Formula	Symmetry	Theory	Remark	Energy of mixing from Ta4C5 and Nb4C5 in the I4/m structure [meV/atom]
TaNb3C5	Cm	mBEEF	doubtful: it includes the strain energy of another functional's geometry	-0.145